First-principles data

compound; symmetry; case; method; remark; result
Y3RhIr2Sn3; P-62m, hexagonal; -; r2SCAN; -; "electric field gradient V_zz at Ir 44.8 ×10²¹ V/m²; η of the EFG at Ir 0.00"
Zr2CoNi; P21/m, monoclinic; -; r2SCAN+SOC; -; "m_orb(Co) for M ∥ [1 0 0.73] 0.041 μ_B; m_orb(Ni) for M ∥ [1 0 0.73] 0.004 μ_B; m_orb(Co) for M ∥ [1 0 −1] 0.037 μ_B; m_orb(Ni) for M ∥ [1 0 −1] 0.001 μ_B"
Nb6WIr; Amm2; 193Ir Mössbauer spectrum; r2SCAN; -; "nuclear quadrupole splitting of Ir 0.66 mm/s; electric field gradient V_zz at Ir 4.01 ×10²¹ V/m²; η of the EFG at Ir 0.68"
Sr2YTaO6; P21/c; Ti on Ta's site, in the growth that favours it most; r2SCAN with HSE06 band edges; further charges may be stable; formation energy (E_F = E_g/2) 0.09 eV